compound; symmetry; case; functional; remark; result
Br1 I3 Rb2 Sn1; Immm; -; DFT-r2SCAN; doubtful: two programs disagree under PBEsol; "⟨ε∞⟩ 4.964; polarization-averaged long-wavelength refractive index 2.228"
elemental ruthenium; -; -; DFT (LDA); without LO-TO splitting; highest Γ-point phonon frequency 270 cm⁻¹
MgCdSc8Zr2; I4/mmm; -; PET-MAD-S 1.6 (machine-learned potential); -; bulk modulus B0 51 GPa
Cd4 Mg1 Se4 Te1; Imm2; -; DFT-PBEsol; without LO-TO splitting; highest Γ-point phonon frequency 289 cm⁻¹
Co4 Fe1 Sc5; P4/mmm; -; DFT-PBEsol; -; magnetization M 0.02 Bohr magnetons per atom
ordered Sn0.25Ge0.75Te2; P-4; -; MVS; -; electron band mass 0.32 m_0
CaRuPdIn; F-43m; -; DFT-HSE06; -; "elastic constant C44 57.86 GPa; polycrystalline Poisson's ratio ν (Hill average) 0.298; aggregate compressional wave velocity VP 4.605 km s⁻¹; polycrystalline shear wave velocity 2.472 km s⁻¹; Debye temperature (elastic) 312.9 K"
hafnium diantimonide; I4/mcm; -; DFT-PBEsol; -; "N(E) within ~0.2 eV of EF 0.235 states/eV per atom; polycrystalline shear modulus in the Voigt-Reuss-Hill approximation 55.06 GPa; VRH Young's modulus 139.5 GPa; elastic constant C11 192.5 GPa; elastic constant C12 56.81 GPa; elastic constant C13 65.23 GPa"
BaNi2Si; R-3m; -; DFT-r2SCAN; -; "product of resistivity and electron mean free path in the ab plane 7.942 10⁻¹⁶ Ω m²; ρ0 × λ (∥ c) 55.38 10⁻¹⁶ Ω m²"
ScVO3; R3c; -; DFT-HSE06; -; ΔEf -3.24 eV atom⁻¹
Y3Rh2In; P4/mmm; -; DFT-HSE06; -; N(E) within ~0.2 eV of EF 0.343 states/eV per atom
Hf2 O6 Pb1 Sr1; Imm2; -2% strain applied along the [001] axis; DFT-PBEsol; -; "E_strain 3.951 meV/atom; σ (uniaxial, tension positive) -4.619 GPa"
Ca2 Mg1 O3; Immm; external pressure of 3 GPa; rigid-ion Morse (force field); -; atomic volume 12.1 Å³/atom
Ag2 In1 Sb1; R-3m; -; DFT-HSE06; doubtful: it relaxed to a cell whose proportions differ from the given one's by over 8%; computed bandgap energy 0.00 eV
sodium zirconium oxide; C2/c; -; DFT-PBEsol; -; εs 7.7
wurtzite beryllium monosulfide; P6_3mc; (11-20) biaxial strain, ε = -1.5%; HSE06+BSE; -; n_BSE(589 nm) 2.495